Computed values

With GW (G0W0 from PBEsol), we obtain for AlSb a calculated band gap of 1.6 eV. In experiments on it, the band gap is 1.62 eV (zincblende).